Simulation summary

layer of Al adatoms on the (110) surface of W, 1.14 nm² cell by optB88-vdW//rev-vdW-DF2 (remark: not checked against measurements; lies above a mixture of thinner and denser layers in rev-vdW-DF2) → integral formation energy per adsorbate at 3.5 nm⁻², Al(s) reference -0.88 eV, integral formation energy per adsorbate at 5.3 nm⁻², Al(s) reference -0.90 eV, integral formation energy per adsorbate at 7.0 nm⁻², Al(s) reference -0.92 eV